Computed values

Within ωB97M(2)//PBE0-D3(BJ), the gas-phase reaction ZnCl2 + HF → ZnFCl + HCl (remark: not checked against measurements; the saddle lies below the separated products; the barrier from the reactants' complex may be much higher) is found to have a ΔH^‡ at 298 K for one step, referenced to isolated reactants of 34.7 kJ/mol.
Within PBE0-D3(BJ), the gas-phase reaction Rh(MeCp)(C2H4)2 + H2 → RhH(C2H4)2 + MeCpH (remark: not checked against measurements; the saddle lies below the separated products; oxidative addition wasn't searched) is found to have a ΔH^‡ at 298 K for one step, referenced to isolated reactants of 153.7 kJ/mol and an activation entropy at 298 K and 1 bar for a single step, relative to separated reactants of -111 J/(mol K).
Within CCSD(T)//PBE0-D3(BJ), the gas-phase reaction Pt(CH3)2(CO)2 → Pt(CO)2 + C2H6 (remark: the same calculation in ωB97M-V missed its lab check on main-group barriers) is found to have an activation enthalpy at 298 K (one step) of 194.1 kJ/mol.
the gas-phase reaction SiH3(GeH3) → SiH2 + GeH4 was studied in ωB97M-V (remark: this method missed its lab check; the saddle lies below the separated products), where its enthalpy of activation at 298 K (one step) equals 199.3 kJ/mol, its Gibbs free energy of activation at 298 K and 1 bar (one step) equals 197 kJ/mol, its Gibbs free energy of activation at 500 K and 1 bar (one step) equals 197 kJ/mol, its Gibbs free energy of activation at 700 K and 1 bar (one step) equals 196 kJ/mol and its activation entropy ΔS‡ at T = 298 K and p = 1 bar for a single step equals 6 J/(mol K).
the gas-phase reaction Se(tBu)2 → SeH(tBu) + Me2C=CH2 was studied in PBE0-D3(BJ) (remark: not checked against measurements), where its enthalpy of activation at 298 K (one step) equals 203.6 kJ/mol and its activation entropy ΔS‡ at T = 298 K and p = 1 bar for a single step equals 31 J/(mol K).
Within r²SCAN-D4//ωB97X-D3(BJ), the gas-phase reaction SiCl(CH3)3 + Si(OH)2(OSiH3)2 → Si(CH3)3(OSi(OH)(OSiH3)2) + HCl (second reactant: a molecular model of a geminal silanol; surface modeled: silica) (remark: not checked against measurements) is found to have an enthalpy of activation at 298 K (singlet pathway, from separated reactants) of 95.7 kJ/mol.
Within r²SCAN+rVV10//PBE0-D3(BJ), the gas-phase reaction Zn(N(CH3)2)(C2H5) → ZnH(N(CH3)2) + C2H4 (remark: the same calculation in ωB97M-V missed its lab check on main-group barriers) is found to have an activation enthalpy at 298 K (one step) of 183.8 kJ/mol.
Within r²SCAN-D4//PBE0-D3(BJ), the gas-phase reaction MgEt2 + H2O → MgEt(OH) + C2H6 (remark: not checked against measurements; the reactants first form a complex; the barrier from the reactants' complex may be much higher) is found to have a ΔH^‡ at 298 K for one step, referenced to isolated reactants of -55.5 kJ/mol.
Within optB88-vdW//ωB97M-V, the gas-phase reaction Ni(dmap)2 → NiH(dmap) + CH3N(CH3)CH2C(CH3)O (dmap: 1-dimethylamino-2-propoxide) (remark: the same calculation in ωB97M-V missed its lab check on main-group barriers; the saddle lies below the separated products; a ground state's spin is unsure; the products need a change of spin) is found to have an activation enthalpy at 298 K (one step) of 144.0 kJ/mol.
Within r²SCAN-D4//ωB97X-D3(BJ), the gas-phase ligand redistribution reaction Si(CH₃)₃(N(CH₃)₂) + Si₂H₆ → SiH(CH₃)₂(N(CH₃)₂) + CH₃SiH₂SiH₃ (remark: not checked against measurements) is found to have an enthalpy of activation at 298 K (singlet pathway, from separated reactants) of 262.2 kJ/mol.
Within r²SCAN-D4//ωB97X-D3(BJ), the gas-phase ligand exchange GeCl4 + SiH2I2 → GeCl3I + SiH2ClI (remark: not checked against measurements) is found to have an enthalpy of activation at 298 K (singlet pathway, from separated reactants) of 136.6 kJ/mol.
Within rev-vdW-DF2//PBE0-D3(BJ), the gas-phase reaction Rh(acac)3 → Rh(acac)2(CH3) + CH3C(O)CHCO (acac: acetylacetonate) (remark: the same calculation in ωB97M-V missed its lab check on main-group barriers; a bond opens before this saddle, over an unknown barrier) is found to have an activation enthalpy at 298 K (one step) of 212.7 kJ/mol.
Within CCSD(T)//PBE0-D3(BJ), the gas-phase reaction Rh(iPr-amd)(CO)2 + NH3 → Rh(NH2)(CO)2 + HiPr-amd (iPr-amd: N,N'-diisopropylacetamidinato) (remark: not checked against measurements; the saddle lies below the separated products; the barrier from the reactants' complex may be much higher) is found to have a ΔH^‡ at 298 K for one step, referenced to isolated reactants of 12.5 kJ/mol.
Within CCSD(T)//ωB97X-D3(BJ), the gas-phase abstraction pathway from SiHCl₃ + O to SiCl₃ + OH (remark: the same calculation in ωB97M-V missed its lab check on activation energies) is found to have a H(TS) − H(separated reactants) at 298 K on the triplet (S = 1) surface of 20.6 kJ/mol.
Within CCSD(T)//PBE0-D3(BJ), the gas-phase reaction La(OEt)3 → La(OH)(OEt)2 + C2H4 (remark: not checked against measurements) is found to have an enthalpy of activation at 298 K (one step) of 276.3 kJ/mol.
Within CCSD(T)//ωB97X-D3(BJ), the vapor-phase oxidative addition (OA) step PtCl₂(CO) + CH₃OH → PtH(CH₃O)Cl₂(CO) (remark: the same calculation in ωB97M-V missed its lab check on activation energies; its basis overbinds saddles with such heavy atoms, so the barrier is probably too low) is found to have an enthalpy of activation at 298 K (singlet pathway, from separated reactants) of 61.1 kJ/mol.